Computed values

With PET-OMat-S (machine-learned potential), we obtain for NiPdCoFe (space group P4mm, no. 99) a Voigt–Reuss–Hill shear modulus of 79.27 GPa, a VRH-averaged elastic modulus E of 205.3 GPa, a C11 of 315.7 GPa, a C12 of 57.99 GPa, a C13 of 129.3 GPa and a C33 of 239.3 GPa.
With r²SCAN, we obtain for the V_Cl⁰ defect (site 2 of 2) in Cs4HCl2Br (space group P2/m, no. 10) (supercell of 32 atoms) an average nearest-neighbor outward relaxation at the defect site of 0.117 angstrom and a maximum displacement of a host atom from its unrelaxed position of 0.130 angstrom.